Computed values

formula; symmetry; case; method; remark; result
(11-20)-oriented CsScCdCl6 surface; P312, no. 149; film 6.7 angstroms in thickness; PBEsol; -; calculated band gap 3.63 eV
(10-10)-oriented BaPdIn surface; P-62m, no. 189; film 20.1 angstroms in thickness; r2SCAN; doubtful: the cells may differ in a second way, such as a distortion that only some of them made, so their differences needn't come from the stated change; surface energy 0.59 J/m²
BiSb3Se4Te2; Cm; sheet, 2 layers; rev-vdW-DF2; -; ionization potential 5.49 eV
(010)-oriented Ag2CdSiS3Te surface; Cm, no. 8; film 7.9 angstroms in thickness; TM; doubtful: it includes the strain energy of another functional's geometry; surface energy 0.37 J/m²
Li3In2; R-3m; -; WC; -; density of states within about 0.2 eV of the Fermi level 0.208 states/eV per atom
(10-10)-oriented Mg6AuBi2 surface; P-62m, no. 189; film 6.6 angstroms in thickness; r2SCAN; -; surface energy 0.51 J/m²
Ba2Cu3VS6; C2/c, no. 15; Cl_S defect (4-fold site), sublattice concentration 1/12; PBEsol; -; "net spin moment of the cell 1 μB; largest spin moment on one atom 0.786 μB"
MnSnS4; P2/m; sheet, 2 layers; rVV10; -; "density of states within about 0.2 eV of the Fermi level 0.198 states/eV per atom; spin polarisation near the Fermi level 27.38 %; largest spin moment on one atom 2.869 μB"
(110)-oriented K2LiGaAs2 surface; Cmce, no. 64; film 9.6 angstroms in thickness; HISS; -; electron affinity 1.89 eV
Co2PtNi2Al5; P4mm, no. 99; V_Al[0] defect (next to 8 Co), 40-atom supercell; r2SCAN; -; density of states within about 0.4 eV of the Fermi level 0.386 states/eV per atom
(101)-oriented Cr2Rh3 surface; I4/mmm, no. 139; film 7.8 angstroms in thickness; r2SCAN; doubtful: the cells may be in different spin or electronic states, so their differences needn't come from the stated change; "mean distance to the nearest neighbour 2.542 Å; shortest distance between two atoms 2.482 Å"
Mg4Sc3Ag; P4/mmm, no. 123; Hf_Sc defect (14-fold site), sublattice concentration 1/12; r2SCAN+D3(BJ)-ATM; -; density of states within about 0.4 eV of the Fermi level 0.747 states/eV per atom
Zr2Ti3V3N4; Pm; S substituting for N (next to 2 Ti and 4 V), 1 in 8; PBEsol; -; density of states within about 0.4 eV of the Fermi level 0.678 states/eV per atom
Hf2Pt4Se8Te3S; P1; -; rev-vdW-DF2; -; volume 23.8 Å³ per atom
BaGaSnH; P3m1, no. 156; As_Sn defect, sublattice concentration 1/9; PBEsol; doubtful; substitution energy -0.22 eV
(11-20)-oriented TaNb2C2 surface; R-3m, no. 166; film 7.8 angstroms in thickness; rev-vdW-DF2; doubtful: it includes the strain energy of another functional's geometry; surface energy 3.47 J/m²
Ti2Si2MoC5; P3m1, no. 156; Hf_Ti defect (site 1 of 2), sublattice concentration 1/8; rMS-RPBEl; doubtful: it includes the strain energy of another functional's geometry; substitution energy 0.07 eV
(110)-oriented WIr2In surface; P4/mmm, no. 123; film 16.1 angstroms in thickness; HSE12; -; calculated band gap 0.00 eV
BaSr2Sc2O6; I4/mmm, no. 139; -; SCAN+rVV10; doubtful: it includes the strain energy of another functional's geometry; formation energy -3.44 eV per atom
arsenic(V) sulfide (As2S5); Fdd2, no. 43; Se_S defect (next to 2 As), sublattice concentration 1/30; MACE-MPA-0 (machine-learned potential); -; substitution energy 0.04 eV
(001)-oriented NbCuTe2 surface; P21/m, no. 11; film 20.6 angstroms in thickness; HSE06; -; calculated band gap 0.00 eV
K3NbO2Se2; Fmm2, no. 42; -; HSE06; -; formation energy -1.81 eV per atom
Mg2CdZnSe4; Cm, no. 8; -; HSE06; -; "lattice constant a 15.49 Å; lattice constant b 4.201 Å; lattice constant c 7.277 Å"
(11-20)-oriented Ga3B2NP4 surface; R3m, no. 160; film 5.2 angstroms in thickness; r2SCAN; -; "mean distance to the nearest neighbour 1.970 Å; distance between the film's outermost nuclei 4.285 Å; shortest distance between two atoms 1.862 Å"
Au3Cu2Ge; P4/mmm, no. 123; -; PBEsol; -; density of states within about 0.2 eV of the Fermi level 0.324 states/eV per atom
orthorhombic InS; Pnnm; Bi substituting for In, 12.5% Bi; PBEsol; -; calculated gap between filled and empty levels 0.000 eV
Ru2CoNiAl4; P4/mmm, no. 123; Ir_Ru defect (site 1 of 2), sublattice concentration 1/8; r2SCAN; -; density of states within about 0.4 eV of the Fermi level 0.231 states/eV per atom
Ba2Ir2BSn2; C2/m, no. 12; Ni_Ir defect, sublattice concentration 1/8; PET-OMat-S (machine-learned potential); -; substitution energy 0.72 eV
Cd2Zn3Se5; R3m; (11-20) surface, 8.2 Å film; r2SCAN+D3(BJ)-ATM; -; surface energy 0.44 J/m²
Hf3PtS4Te4; P2/m; neutral S interstitial, 24-atom cell; r2SCAN+D3(BJ); -; density of states within about 0.4 eV of the Fermi level 0.237 states/eV per atom
MnAgIn2Se4; I-42m, no. 121; -; AM05; -; net magnetic moment 0.53 μB per atom
AgHg2InS4; I-42m, no. 121; -; SCAN0; -; calculated band gap 1.61 eV